Calculated properties

r2SCAN run on W (Im-3m), ordered alloy with Zn on 1 of 16 W sites, neutral W15Zn cell of symmetry Pm-3m (remark: good to about 1 Å³) finished: volume difference from the pure host crystal per zinc atom = -1.6 Å^3